DFT results

| Formula | Space group | Method | Remark | Structural energy difference relative to the R3m form [meV/atom] |
|---|---|---|---|---|
| zinc-blende GeC | F-43m | r2SCAN | - | -0.72 |
| AlTe | F-43m | HSE06+D3(BJ) | doubtful: it includes the strain energy of another functional's geometry | 600.5 |